Computed values

With DFT-PBE, we obtain for TiNb2N3 (I4/mmm) (+1% uniaxial strain along [110]) a density of states within about 0.2 eV of the Fermi energy of 0.481 states/eV per atom, a ΔE vs. the undeformed cell of 1.901 meV atom⁻¹ and an applied uniaxial stress (σ > 0 for tension) of 5.924 GPa.
With rSCAN, we obtain for TiAl (titanium aluminide) (P4/nmm, no. 129) (-1.5% uniaxial deformation along [100], cell otherwise fixed) a density of states within about 0.2 eV of the Fermi energy of 0.881 states/eV per atom, a ΔE vs. the undeformed cell of 2.660 meV atom⁻¹ and an applied uniaxial stress (σ > 0 for tension) of -3.455 GPa.